First-principles data

## (101) surface of α-cristobalite SiO₂ with a single-silanol density of 4.9 nm⁻², C atom (in C9H23HfN3; bonded to H, N and C) of the adsorbed product of the step O-Hf(NEtMe)3* + H → O-Hf(NEtMe)2(NMeCHMe)* + H2 (earlier: Hf(NEtMe)4 binds at O-H and loses NEtMe as HNEtMe), surface coverage 0.61 nm⁻²
r²SCAN ΔSCF on r²SCAN+rVV10 geometries results
remark: not checked against measurements; the product may have lower forms; about the mean of a spin-split line
C 1s binding energy shift relative to C bonded to 2 H, N and C in gas-phase Hf(NEtMe)4: -0.95 eV
initial-state part of the C 1s shift (relative to C bonded to 2 H, N and C in gaseous Hf(NEtMe)4): 0.15 eV
final-state (screening) part of the C 1s shift (relative to C bonded to 2 H, N and C in gaseous Hf(NEtMe)4): -1.10 eV